Calculations on Y2AgAuTe [P-6m2] (at 6 GPa) with TM yield a near-Fermi-level density of states (DOS, window half-width ≈ 0.2 eV) of 1.016 states/eV per atom.

With DFT (r2SCAN), we obtain for Y2ZnAl6 [C2/m] a near-Fermi-level density of states (DOS, window half-width ≈ 0.2 eV) of 0.269 states/eV per atom.

With hybrid DFT (HSE06), we obtain for ε-Au3In (under 9 GPa pressure) a near-Fermi-level density of states (DOS, window half-width ≈ 0.2 eV) of 0.231 states/eV per atom.

Calculations on tetragonal TiGa2Al3 [P-4m2] with LDA (VWN) yield a near-Fermi-level density of states (DOS, window half-width ≈ 0.2 eV) of 0.427 states/eV per atom.